Simulation summary

CaCu2AsSb in P3m1 by PET-OMat-S (machine-learned potential) -> average volume per atom 21.6 A^3/atom